the fcc Ir(001) / 6.8 Cl atoms per nm² / fcc Ir(001) junction, listed from the bottom up, close-packed rows parallel by PBEsol + spin-orbit coupling + Landauer transport (remark: the same calculation in r2SCAN missed its lab check on sharp joins of pure metals; an idealized interface; a lower structure may exist) -> specific resistance 1.27 fΩ m², mean electron reflection probability 71.0 %, Landauer conductance per area 0.5612 ×10¹⁵ S/m²
asymmetric 48.2° grain boundary (5 -7 1)/(-1 -1 1) (Σ15) in fcc Cu by r2SCAN + Landauer transport (remark: this method missed its lab check) -> specific resistance 0.229 fΩ m², mean electron reflection probability (incident from the (5 -7 1) grain) 22.2 %, mean electron reflection probability (incident from the (-1 -1 1) grain) 19.2 %, Landauer conductance per area 0.9029 ×10¹⁵ S/m²
bcc Mo(110)/N (7.1 atoms/nm²)/bcc Mo(110) interface, listed from the bottom up, close-packed rows parallel by PBEsol + Landauer transport (remark: the same calculation in r2SCAN missed its lab check on sharp joins of pure metals; an idealized interface) -> specific resistance 0.825 fΩ m², mean electron reflection probability 49.6 %, Landauer conductance per area 0.6016 ×10¹⁵ S/m²
hcp Ru (11-21)[1-100] symmetric tilt boundary by r2SCAN + Landauer transport (remark: this method missed its lab check) -> specific resistance 0.396 fΩ m², mean electron reflection probability 38.3 %, Landauer conductance per area 0.9689 ×10¹⁵ S/m²
Σ41 (338)[1-10] symmetric tilt grain boundary in bcc W by PBEsol + Landauer transport (remark: the same calculation in r2SCAN missed its lab check) -> specific resistance 1.12 fΩ m², mean electron reflection probability 51.2 %, Landauer conductance per area 0.4563 ×10¹⁵ S/m²
82° asymmetric boundary joining the (-5 5 -6) and (2 1 -1) faces of two theta-CuAl2 grains by LAK + Landauer transport (remark: the same calculation in r2SCAN missed its lab check on pure metals' clean boundaries) -> specific resistance 0.731 fΩ m², mean electron reflection probability (incident from the (-5 5 -6) grain) 41.8 %, mean electron reflection probability (incident from the (2 1 -1) grain) 40.0 %, Landauer conductance per area 0.5594 ×10¹⁵ S/m²
fcc Rh(111)/Rh(111) interface with 12.4 × 10¹⁴ B atoms/cm² between the two sides, listed from the bottom up, close-packed rows parallel, the two leads twinned by LAK + Landauer transport (remark: the same calculation in r2SCAN missed its lab check on sharp joins of pure metals; an idealized interface) -> specific resistance 0.787 fΩ m², mean electron reflection probability 63.6 %, Landauer conductance per area 0.8075 ×10¹⁵ S/m²